First-principles data

formula & symmetry & case & theory & remark & result \\
\hline
SrSn3Te4 & P4/mmm & electrons & r2SCAN+SOC & The undoped crystal's own electrons and holes change the coefficient by 10 μV/K or more up to 10¹⁹ per cm³ at 600 K and up to 10¹⁹ at 900 K, and the second set's often at heavier doping and lower temperature too. Those values, of which some even have their sign reversed, hang on the gap, and on giving electrons and holes the same relaxation time. r2SCAN usually makes a gap too narrow. HSE06 gives these bands a gap of 0.29 eV & highest power factor normalised by the relaxation time at 300 K 23 ×10¹⁰ W/(m K² s); highest power factor normalised by the relaxation time at 600 K 85 ×10¹⁰ W/(m K² s); highest power factor normalised by the relaxation time at 900 K 170 ×10¹⁰ W/(m K² s) \\
rhombohedral Bi$_{2}$CaSe$_{4}$ & #166 & p-type conduction & HSE06+SOC & - & peak τ-scaled power factor σS²/τ at 300 K under the constraint abs(S) ≥ 100 μV K⁻¹ 2.6 ×10¹⁰ W/(m K² s); peak τ-scaled power factor σS²/τ at 900 K under the constraint abs(S) ≥ 100 μV K⁻¹ 11 ×10¹⁰ W/(m K² s) \\
BaRh2Si9 & C2/c & holes & HSE06+SOC & - & highest power factor normalised by the relaxation time at 300 K 22 ×10¹⁰ W/(m K² s); highest power factor normalised by the relaxation time at 900 K 63 ×10¹⁰ W/(m K² s) \\
hexagonal SnAgLa$_{3}$S$_{7}$ & #173 & negative charge carriers (e⁻) & HSE06+SOC & - & peak τ-scaled power factor σS²/τ at 300 K under the constraint abs(S) ≥ 100 μV K⁻¹ 13 ×10¹⁰ W/(m K² s) \\